- S3 Se1 Ti1 V1 in P3m1: rVV10+SOC calculated energy band gap 0.00 eV
- CuIn3N2S2 in P-4m2: DFT-PBEsol (remark: without LO-TO splitting) highest-frequency Γ mode without LO–TO splitting 501 cm-1
- Ge1 Nb1 Ru2 in Fm-3m, in the HfRu2Ge lattice: rev-vdW-DF2 density of electronic states g(E) within roughly 0.2 eV on either side of the Fermi level 1.533 states/eV per atom, average vF 1.799 10⁵ m/s
- Hf1 Hg1 S2 in P3m1: PET-OMat-S (machine-learned potential) E_form -1.18 eV atom⁻¹